{"formula": "TaNb2Rh3", "sg": "P4/mmm, #123", "case": "O_i^{0} center, 24 atoms/cell", "xc": "DFT (r2SCAN)", "displacement d_max of the most displaced host atom [Å]": 0.188}
{"formula": "2H-MoSSe", "sg": "P63mc", "case": "sheet, 1 layer", "xc": "DFT-LDA", "remark": "doubtful", "hole effective mass (harmonic mean over directions) [m0]": 5.549}
{"formula": "Ti8N4O", "sg": "P-4m2, #115", "case": "V_Ti^{0} center (next to 3 N and 1 O), 26 atoms/cell", "xc": "DFT (r2SCAN)", "remark": "doubtful: the average over energy may be far from the value at the Fermi level itself, and can even change the other way", "DOS near EF (about ±0.4 eV) [states/eV per atom]": 0.554}
{"formula": "(100)-oriented Cs2CuAuCl2Br4 surface", "sg": "I4/mmm, #139", "case": "d_slab = 3.7 Å", "xc": "DFT (PBEsol)", "E_surf [J/m2]": 0.2}
{"formula": "hexagonal LiO", "sg": "P63/mmc", "case": "Cu substituting for Li (site 2 of 2), 25% Cu", "xc": "DFT (r2SCAN)", "remark": "doubtful", "relative change in volume per atom [%]": 3.465}
{"formula": "(010)-oriented RuAl2 surface", "sg": "Fddd, #70", "case": "d_slab = 8.0 Å", "xc": "hybrid DFT (HSE06)", "remark": "doubtful: it includes the strain energy of another functional's geometry", "E_surf [J/m2]": 2.7}
{"formula": "GdYNb2O8", "sg": "I-4m2, #119", "xc": "SevenNet-0 (machine-learned potential)", "aggregate shear-wave velocity VS [km s⁻¹]": 2.277, "Debye temperature from elastic constants [K]": 308.5}
{"formula": "VMn2Se3", "sg": "Pm, #6", "case": "Mn_i^{0} center, 24 atoms/cell", "xc": "r²SCAN+rVV10", "remark": "doubtful", "total spin magnetic moment of the cell [μB]": 5}